First-principles data

r2SCAN+rVV10 predicts that the (101) surface of Ag2HgGeSe4 (I-4, no. 82) has a specific surface energy of 0.37 J/m^2.
r2SCAN gives the (021) surface of Pt2MnSi (Cmcm, no. 63) a specific surface energy of 1.56 J/m^2.